Calculations on ordered In0.5Al0.5N (I-42d, tetragonal) (at T = 300 K) with r²SCAN yield a κ_ph of 56 W/m-K, a κ_L (isotopically pure) of 56 W/m-K, a phonon thermal conductivity κ_ph in grains of size 100 nm of 15 W/m-K, a thermal diffusivity of the lattice of 25 mm²/s, an isochoric heat capacity per unit volume of 2.25 MJ/(m³ K) and a heat-capacity-weighted anharmonic linewidth (% of frequency) of 0.37. Calculations on M'-TaErO4 (at T = 300 K) with r²SCAN yield a κ_ph of 6.5 W/m-K, a κ_L (isotopically pure) of 6.5 W/m-K, a phonon thermal conductivity κ_ph in grains of size 100 nm of 4.6 W/m-K, a thermal diffusivity of the lattice of 2.5 mm²/s, an isochoric heat capacity per unit volume of 2.62 MJ/(m³ K) and a heat-capacity-weighted anharmonic linewidth (% of frequency) of 2.0. Calculations on MnAg4Ge2S7 (Cc, monoclinic) (at T = 300 K) with r²SCAN yield a κ_ph of 0.36 W/m-K, a κ_L (isotopically pure) of 0.36 W/m-K, a phonon thermal conductivity κ_ph in grains of size 100 nm of 0.32 W/m-K, a thermal diffusivity of the lattice of 0.21 mm²/s, an isochoric heat capacity per unit volume of 1.72 MJ/(m³ K) and a heat-capacity-weighted anharmonic linewidth (% of frequency) of 7.8. Calculations on Nb3SBr7 (P3m1) (at 300 K) with r²SCAN+rVV10 yield an a-axis phonon thermal conductivity κ_ph of 5.6 W/m-K, a κ_lat (b axis) of 5.6 W/m-K and a κ_L,c of 1.3 W/m-K. Calculations on SrHCl (P4/nmm, tetragonal) (at T = 600 K) with r²SCAN yield a κ_ph of 1.9 W/m-K, a κ_L (isotopically pure) of 1.9 W/m-K, a phonon thermal conductivity κ_ph in grains of size 100 nm of 1.7 W/m-K, a thermal diffusivity of the lattice of 0.99 mm²/s, an isochoric heat capacity per unit volume of 1.89 MJ/(m³ K) and a heat-capacity-weighted anharmonic linewidth (% of frequency) of 6.7. Calculations on Bi2MgTe4 (R-3m) (at 300 K) with r²SCAN+rVV10 yield a κ_ph of 1.4 W/m-K, a κ_L (isotopically pure) of 1.5 W/m-K, a phonon thermal conductivity κ_ph in grains of size 100 nm of 1.1 W/m-K, a thermal diffusivity of the lattice of 1.2 mm²/s, an isochoric heat capacity per unit volume of 1.24 MJ/(m³ K) and a heat-capacity-weighted anharmonic linewidth (% of frequency) of 3.7. Calculations on FeZrTe (F-43m) (at 300 K) with r²SCAN yield a κ_ph of 22 W/m-K, a κ_L (isotopically pure) of 24 W/m-K, a phonon thermal conductivity κ_ph in grains of size 100 nm of 15 W/m-K, a thermal diffusivity of the lattice of 11 mm²/s, an isochoric heat capacity per unit volume of 2.08 MJ/(m³ K) and a heat-capacity-weighted anharmonic linewidth (% of frequency) of 0.60. Calculations on AuKO (I4/mmm, tetragonal) (at T = 300 K) with r²SCAN yield an a-axis phonon thermal conductivity κ_ph of 2.2 W/m-K, a κ_lat (b axis) of 2.2 W/m-K and a κ_L,c of 2.3 W/m-K.